Within r²SCAN+rVV10, a free-standing (100) film of 5 cation layers cut from polar orthorhombic (Pca21) HfO2 (polar axis c, bare) (remark: not checked against measurements; the k-mesh can miss a band edge) is found to have an ionisation energy (mean of both faces) of 7.66 eV, an electron affinity (mean of both faces) of 3.36 eV and a calculated band gap (counting any surface states) of 4.30 eV. Within one-shot HSE06 on r²SCAN+rVV10 orbitals and geometries, a free-standing (112) film of 3 cation layers cut from tetragonal (P42/nmc) Hf0.5Zr0.5O2 (indexed on a 3.6 × 3.6 × 5.2 Å cell, Hf and Zr in alternate planes, bare, held to its symmetry) (remark: this method missed its lab check; keeps its phase only while its symmetry is held; the k-mesh can miss a band edge) is found to have an ionisation energy (from the bulk band edge, mean of both faces) of 7.27 eV. a freestanding ZrO$_2$ membrane with (101) faces and 8 cation layers, derived from the polar oIII polymorph (Pca2_1) (spontaneous polarization along c, positive termination gains 1 Cl⁻ and negative termination gains 1 H⁺, both per 37 Å²) was studied in r²SCAN+rVV10 (remark: not checked against measurements; sensitive to the arrangement of H; the k-mesh can miss a band edge), where its ionisation energy (polarization's positive face) equals 7.21 eV, its ionisation energy (polarization's negative face) equals 6.06 eV, its electron affinity (polarization's positive face) equals 3.17 eV, its electron affinity (polarization's negative face) equals 2.03 eV and its calculated band gap (counting any surface states) equals 4.03 eV.